[HISS] LaY4Au5 [P4/mmm], (110) surface, 5.0 Å film: vacuum work function = 3.2 eV
[r2SCAN meta-GGA] HfTiNi2 [P21/m], (010) surface, 9.9 Å film: vacuum work function = 4.1 eV
[DFT-LDA] Pt3Zn2 [R-3m], (0001) surface, 10.6 Å film: vacuum work function = 5.4 eV
[DFT-LDA] V2S [P4/nmm], two-dimensional structure, 1 layer: vacuum work function = 4.6 eV
[DFT (PBEsol)] LaScAgGa [F-43m], (110) surface, 12.6 Å film: vacuum work function = 3.2 eV
[r²SCAN+D3(BJ)-ATM+SOC] AuIn3 [Pmmn], (001) surface, 18.1 Å film: vacuum work function = 4.0 eV
[r2SCAN meta-GGA] Hf4C2SiGe [P-6m2], (11-20) surface, 6.5 Å film (remark: doubtful: the cell's symmetry or starting geometry may have kept it from a lower structure): vacuum work function = 3.3 eV
[r2SCAN meta-GGA] V2IrC [R3m], (11-20) surface, 4.2 Å film: vacuum work function = 4.4 eV